Ca2SnGeTe4 (P2/m)
functional: SevenNet-l3i5 (machine-learned potential)
remark: without LO-TO splitting
highest zone-center phonon: 160 cm-1

ordered Ba0.5Ca0.5AgAs (P-3m1, No. 164)
functional: optB88-vdW
remark: without LO-TO splitting
highest zone-center phonon: 192 cm-1

BaPb3O4 (I4mm, No. 107)
functional: PBEsol
remark: without LO-TO splitting
highest zone-center phonon: 449 cm-1

FeCo2Rh (I-4m2, No. 119), under an applied pressure of 4 GPa
functional: PBEsol
remark: without LO-TO splitting
highest zone-center phonon: 272 cm-1

ordered YW0.5Mo0.5 (P4mm, No. 99)
functional: PBEsol
remark: without LO-TO splitting
highest zone-center phonon: 233 cm-1

Li2SnO3 (Cmmm, No. 65), -1.2% [100] uniaxial strain
functional: r2SCAN
remark: without LO-TO splitting
highest zone-center phonon: 668 cm-1

RbGaBr6 (P1, No. 1)
functional: r2SCAN
remark: without LO-TO splitting
highest zone-center phonon: 279 cm-1

Zn3SSeTe (Imm2, No. 44)
functional: PBEsol
remark: without LO-TO splitting
highest zone-center phonon: 279 cm-1

Sr2ScNbO6 (C2/m), +2.4% shear strain between [001] and [010]
functional: PBEsol
remark: without LO-TO splitting
highest zone-center phonon: 806 cm-1

Cu2HgBrCl2I (P1), +0.8% biaxial strain in the (001) plane
functional: PET-OMat-S (machine-learned potential)
remark: without LO-TO splitting
highest zone-center phonon: 221 cm-1

BaLa2O4 (Fd-3m, No. 227)
functional: PET-OMat-S (machine-learned potential)
remark: without LO-TO splitting
highest zone-center phonon: 467 cm-1

Rb2PbCd2S4 (C2/m, No. 12)
functional: HSE06
remark: without LO-TO splitting
highest zone-center phonon: 293 cm-1

cubic CaSiO3 perovskite (Pm-3m, No. 221), (110)-plane biaxial strain: +3%
functional: optPBE-vdW
remark: without LO-TO splitting
highest zone-center phonon: 673 cm-1

SrAg2InGe (Imm2, No. 44)
functional: r2SCAN
remark: without LO-TO splitting
highest zone-center phonon: 199 cm-1

pyrite-type MgSe2
functional: r2SCAN
remark: without LO-TO splitting
highest zone-center phonon: 273 cm-1

PbGe4C (P3m1, No. 156)
functional: r2SCAN
remark: without LO-TO splitting
highest zone-center phonon: 656 cm-1

In3Ga2AlAs6 (P3m1, No. 156)
functional: PBEsol
remark: without LO-TO splitting
highest zone-center phonon: 353 cm-1

B3AlP3As (Pmm2, No. 25)
functional: PBEsol
remark: without LO-TO splitting
highest zone-center phonon: 735 cm-1

GeC (P4_2/mnm, No. 136)
functional: rev-vdW-DF2
remark: without LO-TO splitting
highest zone-center phonon: 783 cm-1

TaW2Ge6 (C222, No. 21)
functional: PET-OMat-S (machine-learned potential)
remark: without LO-TO splitting
highest zone-center phonon: 249 cm-1

Pb2ZnSSe2 (P-3m1, No. 164)
functional: PBEsol
remark: without LO-TO splitting
highest zone-center phonon: 218 cm-1

Sn4STe3 (C2/m)
functional: PET-OMat-S (machine-learned potential)
remark: without LO-TO splitting
highest zone-center phonon: 144 cm-1

Ba4AsSe2Cl (P2/m, No. 10)
functional: HSE06
remark: without LO-TO splitting
highest zone-center phonon: 146 cm-1

KNaSe6At2 (R3)
functional: r2SCAN
remark: without LO-TO splitting
highest zone-center phonon: 264 cm-1

La2Ru3Pt (R-3m, No. 166), in the unit cell of La2Ru3Co
functional: SevenNet-l3i5 (machine-learned potential)
remark: without LO-TO splitting
highest zone-center phonon: 215 cm-1

YAg5Sb (P4/mmm)
functional: SevenNet-0 (machine-learned potential)
remark: doubtful: it relaxed to a cell whose proportions differ from the given one's by over 8%; without LO-TO splitting
highest zone-center phonon: 155 cm-1

W2AlNi (Pmm2, No. 25)
functional: MACE-MPA-0 (machine-learned potential)
remark: without LO-TO splitting
highest zone-center phonon: 268 cm-1

Ti3Ru2CoAl3 (P-62m, No. 189)
functional: PBEsol
remark: without LO-TO splitting
highest zone-center phonon: 358 cm-1

ordered Sn0.25Si0.75 (P-4m2, No. 115)
functional: PBEsol
remark: without LO-TO splitting
highest zone-center phonon: 455 cm-1

NaBaSF (P4/nmm)
functional: N12
remark: without LO-TO splitting
highest zone-center phonon: 318 cm-1

LiCuGa2Se4 (I-4), +1.5% uniaxial strain along [110], other dimensions held
functional: r2SCAN
remark: without LO-TO splitting
highest zone-center phonon: 353 cm-1

YScAg4 (C2/m, No. 12), (010)-plane biaxial strain: +1%
functional: PBEsol
remark: without LO-TO splitting
highest zone-center phonon: 221 cm-1